First-principles data

Task: estimate the optB88-vdW result for 2H-copper(I) aluminate (11-20) (P63/mmc) (7.2 Å film) (remark: doubtful: it includes the strain energy of another functional's geometry).
Answer: surface energy 1.77 J/m2